Within r2SCAN, ScNaAs₂O₇ [C2, monoclinic] is found to have a minimum arsenic–oxygen bond distance d_min of 1.66 Å, a minimum scandium–oxygen bond distance d_min of 2.07 Å and a minimum sodium–oxygen bond distance d_min of 2.27 Å.

Within r2SCAN, Ti₂SrO₅ [C2, monoclinic] is found to have a minimum titanium–oxygen bond distance d_min of 1.75 Å and a minimum strontium–oxygen bond distance d_min of 2.52 Å.

Ti₅Sr₅O₁₃ [P1̄, triclinic] was studied in r²SCAN+U, where its minimum titanium–oxygen bond distance d_min equals 1.85 Å and its minimum strontium–oxygen bond distance d_min equals 2.55 Å.

BaMg2Ga2N4 [Cm] was studied in r2SCAN, where its minimum gallium–nitrogen bond distance d_min equals 1.94 Å, its minimum magnesium–nitrogen bond distance d_min equals 2.04 Å and its minimum barium–nitrogen bond distance d_min equals 2.85 Å.

BeZn₃S₄ [P4̄3m, cubic] was studied in r2SCAN, where its minimum beryllium–sulfur bond distance d_min equals 2.15 Å and its minimum zinc–sulfur bond distance d_min equals 2.32 Å.

Sr2NdTaO6 [P21/c] was studied in r2SCAN, where its minimum tantalum–oxygen bond distance d_min equals 2.00 Å, its minimum neodymium–oxygen bond distance d_min equals 2.34 Å and its minimum strontium–oxygen bond distance d_min equals 2.50 Å.

CoAsS [Pca2₁, orthorhombic] was studied in r2SCAN, where its minimum cobalt–sulfur bond distance d_min equals 2.28 Å and its minimum arsenic–sulfur bond distance d_min equals 2.29 Å.

TiP-type HfAs [P63/mmc] was studied in r2SCAN, where its minimum hafnium–arsenic bond distance d_min equals 2.65 Å.